First-principles data

With vdW-DF3-opt2, we obtain for monoclinic AsSI (arsenic sulfoiodide) (C2/m) a mean electron effective mass of 0.22 m_e.

With r²SCAN, we obtain for tetragonal Fe$_{2}$Co (I4/mmm) (under 8 GPa) a net magnetic moment of 2.4 μB/atom.

Calculations on Be2ZnSe2Te (I-4m2) with HSE06 yield a calculated band gap of 3.0 eV.

Calculations on cubic Ir$_{3}$Rh (Pm$\bar{3}$m) with HSE12s (remark: without LO-TO splitting) yield a highest zone-center phonon frequency of 224 cm-1.

With vdW-DF3-opt1, we obtain for rhombohedral ScTlS$_{2}$ (R$\bar{3}$m) a hole mass (harmonic mean over directions) of 0.305 m_e.

With LDA, we obtain for orthorhombic Cs$_{2}$CaTeS (Ima2) a hole mass (harmonic mean over directions) of 0.904 m_e.

With LDA, we obtain for monoclinic VAl (P2$_{1}$/m) a volume of 14 Å³/atom.

With LDA, we obtain for trigonal In$_{2}$AlP$_{2}$As (P3m1) a hole mass (harmonic mean over directions) of 0.143 m_e.

Calculations on trigonal Nb$_{2}$TiSiC$_{4}$ (P3m1) ([1$\bar{1}$00], [0001] shear strain component = +3%) with HSE06 yield an energy relative to the unstrained cell of 2.285 meV/atom and a shear stress of 2.134 GPa.

Calculations on cubic MgNi$_{4}$Sb (F$\bar{4}$3m) with PBEsol+DMFT yield a largest lasting moment of a d shell in the paramagnet of 0.140 μB, a largest instantaneous moment of a d shell of 0.986 μB and a mass enhancement of the quasiparticles of 1.608.

Calculations on trigonal GaAlPSb (P3m1) with PBEsol yield a volume of 24 Å³/atom.

With SevenNet-l3i5+D3(BJ) (machine-learned potential), we obtain for In6NP4As (R3) (+2% biaxial strain in the (0001) plane) a lowest optical phonon at the zone centre (negative if imaginary) of 60.20 cm⁻¹.